Q: What does transition-state theory on r2SCAN+rVV10 give for octylphosphonic acid adsorbed on amorphous SiO₂ surface bearing 4.1 OH groups per nm² (in-plane cell area 2.90 nm²) (remark: not checked against measurements; one patch of a glass that a learned potential made; the slab has a lower form)?
A: The Arrhenius activation energy E_a,des for desorption of the intact molecule, T = 250 °C is 1.71 eV, the log10 of the pre-exponential factor for molecular desorption in s⁻¹ at 250 °C is 21.3, the log10 k_des (k_des in s⁻¹) for desorption of the intact molecule at 150 °C is 0.9, the log10 k_des (k_des in s⁻¹) for desorption of the intact molecule at 250 °C is 4.8, the log10 k_des (k_des in s⁻¹) for desorption of the intact molecule at 350 °C is 7.4 and the log10 k_des (k_des in s⁻¹) for desorption of the intact molecule at 450 °C is 9.3.

Q: What does transition-state theory on rev-vdW-DF2//r2SCAN+rVV10 give for bis(ethylbenzene)molybdenum adsorbed on a full inhibitor layer of butanal (bound by butanal → C4H8O*; 0.9 per nm²) on amorphous Si3N4 with 4.3 NH2 and 4.3 NH per nm² (1.16 nm² cell) (remark: not checked against measurements; crowded by its periodic images; one patch of a glass that a learned potential made; the slab has a lower form; with estimated vibrations)?
A: The Arrhenius activation energy E_a,des for desorption of the intact molecule, T = 250 °C is 0.83 eV, the log10 k_des (k_des in s⁻¹) for desorption of the intact molecule at 150 °C is 8.6, the log10 k_des (k_des in s⁻¹) for desorption of the intact molecule at 250 °C is 10.5 and the log10 k_des (k_des in s⁻¹) for desorption of the intact molecule at 350 °C is 11.7.

Q: What does transition-state theory on optB88-vdW//r2SCAN+rVV10 give for WOCl4 adsorbed on TiN (100), bare (in-plane cell area 1.16 nm²) (remark: not checked against measurements)?
A: The Arrhenius activation energy E_a,des for desorption of the intact molecule, T = 250 °C is 4.52 eV, the log10 k_des (k_des in s⁻¹) for desorption of the intact molecule at 150 °C is -35.3, the log10 k_des (k_des in s⁻¹) for desorption of the intact molecule at 250 °C is -24.9, the log10 k_des (k_des in s⁻¹) for desorption of the intact molecule at 350 °C is -18.0 and the log10 k_des (k_des in s⁻¹) for desorption of the intact molecule at 450 °C is -13.0.

Task: estimate the transition-state theory on optB88-vdW//r2SCAN+rVV10 result for tetrakis(dimethylamido)hafnium adsorbed on a full inhibitor layer of C6H6 (bound by C6H6 → C6H6*; 2.5 per nm²) on clean Ru(0001) surface (in-plane cell area 1.57 nm²) (remark: not checked against measurements; with estimated vibrations).
Answer: Arrhenius activation energy E_a,des for desorption of the intact molecule, T = 250 °C 0.84 eV, log10 k_des (k_des in s⁻¹) for desorption of the intact molecule at 150 °C 9.1, log10 k_des (k_des in s⁻¹) for desorption of the intact molecule at 250 °C 11.0 and log10 k_des (k_des in s⁻¹) for desorption of the intact molecule at 350 °C 12.3

Q: What does transition-state theory on HSE06-D3(BJ)//r2SCAN+rVV10 give for B2H6 adsorbed on amorphous Al2O3 with 7.2 OH per nm² (1.11 nm² cell) (remark: not checked against measurements; includes a surface proton's move; one patch of a glass that a learned potential made; the slab has a lower form)?
A: The Arrhenius activation energy E_a,des for desorption of the intact molecule, T = 250 °C is 0.45 eV, the log10 k_des (k_des in s⁻¹) for desorption of the intact molecule at 150 °C is 9.7, the log10 k_des (k_des in s⁻¹) for desorption of the intact molecule at 250 °C is 10.8, the log10 k_des (k_des in s⁻¹) for desorption of the intact molecule at 350 °C is 11.5 and the log10 k_des (k_des in s⁻¹) for desorption of the intact molecule at 450 °C is 11.9.

Q: What does transition-state theory on optB88-vdW//r2SCAN+rVV10 give for MoO2Cl2 adsorbed on a full inhibitor layer of acetylacetone (enol) (bound by Hacac → C5H7O2* + ½ H2; 2.7 per nm²) on bare Co(0001) (1.47 nm² cell) (remark: not checked against measurements; the adsorbed precursor is ionized, so this holds only at about one per cell; with estimated vibrations)?
A: The Arrhenius activation energy E_a,des for desorption of the intact molecule, T = 400 °C is 0.47 eV, the log10 k_des (k_des in s⁻¹) for desorption of the intact molecule at 250 °C is 11.9 and the log10 k_des (k_des in s⁻¹) for desorption of the intact molecule at 400 °C is 12.9.

Q: What does transition-state theory on optB88-vdW//r2SCAN+rVV10 give for Mo(CO)6 adsorbed on a full inhibitor layer of (dimethylamino)trimethylsilane (bound by SiMe3(NMe2) → SiC5H14N* + ½ H2; 2.0 per nm²), less one molecule per cell, on bare W(110) (1.48 nm² cell) (remark: not checked against measurements; with estimated vibrations)?
A: The Arrhenius activation energy E_a,des for desorption of the intact molecule, T = 250 °C is 0.81 eV, the log10 k_des (k_des in s⁻¹) for desorption of the intact molecule at 150 °C is 9.8, the log10 k_des (k_des in s⁻¹) for desorption of the intact molecule at 250 °C is 11.7 and the log10 k_des (k_des in s⁻¹) for desorption of the intact molecule at 350 °C is 12.9.

Q: What does transition-state theory on r2SCAN+rVV10 give for bis(ethylcyclopentadienyl)ruthenium adsorbed on a full inhibitor layer of acetic acid (bound by AcOH + OH* → C2H3O2* + H2O; 6.7 per nm²), less one molecule per cell, on amorphous HfO₂ surface bearing 6.7 OH groups per nm² (in-plane cell area 1.19 nm²) (remark: not checked against measurements; one patch of a glass that a learned potential made; with estimated vibrations)?
A: The Arrhenius activation energy E_a,des for desorption of the intact molecule, T = 250 °C is 0.57 eV, the log10 of the pre-exponential factor for molecular desorption in s⁻¹ at 250 °C is 18.2, the log10 k_des (k_des in s⁻¹) for desorption of the intact molecule at 150 °C is 11.4 and the log10 k_des (k_des in s⁻¹) for desorption of the intact molecule at 250 °C is 12.7.

Q: What does transition-state theory on r2SCAN+rVV10 give for tricarbonyl(trimethylenemethane)ruthenium adsorbed on a full inhibitor layer of pyridine (bound by pyridine → C5H4N* + H*; 3.8 per nm²) on pristine C54-TiSi₂(001) (in-plane cell area 1.57 nm²) (remark: not checked against measurements; the slab has a lower form; with estimated vibrations)?
A: The Arrhenius activation energy E_a,des for desorption of the intact molecule, T = 250 °C is 0.58 eV, the log10 of the pre-exponential factor for molecular desorption in s⁻¹ at 250 °C is 17.6, the log10 k_des (k_des in s⁻¹) for desorption of the intact molecule at 150 °C is 10.7, the log10 k_des (k_des in s⁻¹) for desorption of the intact molecule at 250 °C is 12.0 and the log10 k_des (k_des in s⁻¹) for desorption of the intact molecule at 350 °C is 12.9.

Q: What does transition-state theory on HSE06-D3(BJ)//r2SCAN+rVV10 give for tricarbonyl(trimethylenemethane)ruthenium adsorbed on a full inhibitor layer of pyridine (bound by pyridine + H* → C5H6N*; 1.4 per nm²), less one molecule per cell, on amorphous TiO2 with 4.1 OH per nm² (1.46 nm² cell) (remark: not checked against measurements; one patch of a glass that a learned potential made; with estimated vibrations)?
A: The Arrhenius activation energy E_a,des for desorption of the intact molecule, T = 250 °C is 0.67 eV, the log10 k_des (k_des in s⁻¹) for desorption of the intact molecule at 150 °C is 9.6, the log10 k_des (k_des in s⁻¹) for desorption of the intact molecule at 250 °C is 11.1 and the log10 k_des (k_des in s⁻¹) for desorption of the intact molecule at 350 °C is 12.1.

Task: estimate the transition-state theory on r2SCAN+rVV10 result for HfCl4 adsorbed on a full inhibitor layer of (dimethylamino)trimethylsilane (bound by SiMe3(NMe2) → SiC5H14N* + ½ H2; 2.0 per nm²), less one molecule per cell, on clean Cu(100) surface (in-plane cell area 1.01 nm²) (remark: not checked against measurements; with estimated vibrations).
Answer: Arrhenius activation energy E_a,des for desorption of the intact molecule, T = 250 °C 1.81 eV, log10 of the pre-exponential factor for molecular desorption in s⁻¹ at 250 °C 16.6, log10 k_des (k_des in s⁻¹) for desorption of the intact molecule at 150 °C -5.0, log10 k_des (k_des in s⁻¹) for desorption of the intact molecule at 250 °C -0.8 and log10 k_des (k_des in s⁻¹) for desorption of the intact molecule at 350 °C 2.0

Task: estimate the transition-state theory on optB88-vdW//r2SCAN+rVV10 result for MoCl5 adsorbed on a full inhibitor layer of CF3COOH (bound by CF3COOH → C2OF3* + O* + ½ H2; 3.9 per nm²), less one molecule per cell, on clean Mo(110) surface (in-plane cell area 1.54 nm²) (remark: not checked against measurements; the inhibitors move aside, over an unknown barrier; with estimated vibrations).
Answer: Arrhenius activation energy E_a,des for desorption of the intact molecule, T = 400 °C 1.64 eV, log10 k_des (k_des in s⁻¹) for desorption of the intact molecule at 250 °C 2.2, log10 k_des (k_des in s⁻¹) for desorption of the intact molecule at 400 °C 5.8 and log10 k_des (k_des in s⁻¹) for desorption of the intact molecule at 550 °C 8.0